First-principles data

Crystal  Symmetry  Method  Result
Zn2Pd3La2  C2/m, monoclinic  r2SCAN  ε″ (interband, 0.5 eV) 66; ε″ (interband, 0.75 eV) 46; ε″ (interband, 1 eV) 41; ε″ (interband, 1.25 eV) 30; ε″ (interband, 1.5 eV) 20; ε″ (interband, 2 eV) 13
PtGeAs  Pbca, orthorhombic  r2SCAN + SOC  r2SCAN-calculated gap including spin-orbit effects 0.15 eV
GaHgLiF6  P-31c, trigonal  r2SCAN  mean Bader effective charge QB of Li 0.92 e; mean Bader effective charge QB of Hg 1.41 e; mean Bader effective charge QB of Ga 2.20 e; mean Bader effective charge QB of F -0.75 e
NbPd2  Immm  r2SCAN  L* 78; color coordinate a* 2; CIELAB b* 0.00; metric chroma C*ab 2